DFT results

At the HSE06 on r²SCAN geometries level, a Ga atom (bonded to 4 O; 3.36 Å from the defect) at an O vacancy (charge 0; the missing O was bonded to 2 In and 1 Ga; nearest metals In at 1.5 Å, Ga at 1.9 Å, Zn at 3.0 Å, In at 3.1 Å and Ga at 3.4 Å) in amorphous InGaZnO4 with a low mass density of 4.75 g cm⁻³ (remark: such values missed their lab check; a learned potential made the glass; includes a lasting rearrangement of the glass) shows a ⁷¹Ga quadrupole coupling constant (C_Q) of -16.1 MHz.